{"compound": "Al4PAsSb2", "space_group": "R3m, rhombohedral", "system": "Zn_Al defect (next to 1 As and 3 P), sublattice concentration 1/16", "method": "r²SCAN", "substitution energy [eV]": 0.78}
{"compound": "SrSeO3(100) surface", "space_group": "Pnma, orthorhombic", "system": "12.5 Å thin film", "method": "TM", "remark": "doubtful: it includes the strain energy of another functional's geometry", "E_surf [J m⁻²]": 0.40}
{"compound": "Mo3Ti2S10", "space_group": "Cm, monoclinic", "system": "2D form, 1 layer thick", "method": "r²SCAN+D3(BJ)", "electron affinity χ [eV]": 6.21}
{"compound": "Nb8TaTi2(100) surface", "space_group": "C2/m, monoclinic", "system": "11.6 Å thin film", "method": "HISS", "work function [eV]": 3.45}
{"compound": "Mg3Si2", "space_group": "P4/mbm, tetragonal", "system": "As_Si defect, sublattice concentration 1/16", "method": "r²SCAN", "lattice parameter a [Å]": 6.876, "lattice constant c [Å]": 4.035, "average distance from the impurity site to its closest neighbour [Å]": 2.397, "relative change in mean atomic volume [%]": 0.219}
{"compound": "Ni2PdFeN", "space_group": "P4/mmm, tetragonal", "method": "HSE", "density of states N(E) averaged over approximately EF ± 0.4 eV [states/eV per atom]": 0.228, "spin polarisation in the vicinity of the Fermi level [%]": -74.37, "largest on-site spin moment [μ_B]": 3.152}
{"compound": "NiCo3(100) surface", "space_group": "Pmmn, orthorhombic", "system": "4.0 Å thin film", "method": "r²SCAN", "magnetization M [μB/atom]": 1.57}
{"compound": "Sn2FeLiO6", "space_group": "C2/c, monoclinic", "system": "Ru_Fe defect, sublattice concentration 1/4", "method": "GGA-PBEsol", "remark": "not the ground state", "computed gap between the highest occupied and lowest unoccupied levels [eV]": 0.116}